TaPt₂Cu in Pmmm by PET-OMat-S (machine-learned potential) => bulk modulus K 230 GPa
InGaAl₆N₈ in P3m1 by PET-MAD-S 1.6 (machine-learned potential) => bulk modulus K 183 GPa
Na₃LiSr₂Se₄ in Cm by PET-MAD-S 1.6 (machine-learned potential) => bulk modulus K 32 GPa
Ca₂BiSbO₆ in R3̄ by MACE-MPA-0 (machine-learned potential) => bulk modulus K 120 GPa
BaPdO₃ in C2/m by MACE-MPA-0 (machine-learned potential) => bulk modulus K 64 GPa
WMo2S5Se in P3m1 by GFN1-xTB (tight binding) (remark: doubtful: it relaxed to a cell whose proportions differ from the given one's by over 8%) => bulk modulus K 56 GPa
NaBaAs in P4/nmm by DFT (PBEsol) => bulk modulus K 32 GPa
La₂PdTe in R3̄m by HSE06 hybrid DFT => bulk modulus K 56 GPa
Ga6PAs4Sb in Pmm2 by DFT (PBEsol) => bulk modulus K 68 GPa
SnPdTe₃S in Cm by r²SCAN+D3(BJ) (remark: doubtful) => bulk modulus K 53 GPa
Hf₂V₃Cr in R3̄m by DFT (PBEsol) => bulk modulus K 169 GPa
NaLi₂Sb in R3m by DFT (PBEsol) => bulk modulus K 18 GPa